hybrid DFT (HSE06) run on wurtzite indium mononitride, Mg dopant on an In site (MgIn), q = -1 finished: distance from Mg to N (the 4 nearest N) = 2.11 Å, stretching force constant between Mg and N (the 4 nearest N) = 3.8 eV/Å²